With r2SCAN+rVV10, we obtain for a single C adatom on bare MgO(100) a distance to the nearest O atom (at its lowest site) of 1.41 Å, a height above the clean surface's outermost atom (at its lowest site) of 1.28 Å, a Bader charge (at its lowest site) of -0.30 e and a magnitude of its Hirshfeld spin moment (at its lowest site) of 1.25 μB.